Simulation summary

formula & symmetry & case & functional & 589 nm refractive index with excitonic contributions included & observed \\
\hline
α-PbO2-type GeO2 & Pbcn & +4.5% shear strain between [010] and [100] & HSE06+BSE & 2.021 & unstrained GeO2 (amorphous): refractive index 1.607 (at 589 nm) \\
SrAl2O4 & Pnma & - & HSE06+BSE & 1.844 & SrAl2O4 (P21): refractive index 1.649 (at 589 nm, least principal value) \\
ordered Mg0.5Zn0.5O & P3m1, trigonal & - & HSE06+BSE & 1.989 & - \\
Bi1 O3 Sb1 & Pna21, orthorhombic & ε_[100] = +3%, uniaxial & HSE06+BSE & 2.486 & - \\
La2 Mg1 O6 Si1 & R-3, rhombohedral & - & HSE06+BSE & 2.143 & - \\
Cs1 F5 Pb2 & I4/mmm, tetragonal & - & HSE06+BSE & 2.021 & - \\
Mg1 S3 Se1 Zn3 & R3m, rhombohedral & constrained to the CdZn3S3Se lattice & HSE06+BSE & 2.611 & - \\
CsInO2 & R3m & - & HSE06+BSE & 2.191 & - \\
cubic perovskite CsMgCl3 & - & at a pressure of 2 GPa & HSE06+BSE & 1.870 & - \\
ordered Hf0.5Zr0.5O2 & Pmmn, orthorhombic & [010]–[100] shear strain: +1.5% & HSE06+BSE & 2.305 & - \\
K2NiF4-type Ba2ZrO4 & - & [110]–[001] shear strain: +4.5% & HSE06+BSE & 2.169 & - \\
ordered Sn0.5Si0.5O2 & Cmmm, orthorhombic & - & G0W0+BSE & 1.875 & - \\